Calculations on MnTiGeO₅ (No. 62) with r²SCAN+U yield a largest atomic magnetic moment of 4.20 μB, a saturation magnetization of 0.00 T and an energy change from FM to the most stable non-FM ordering of -6 meV per magnetic atom.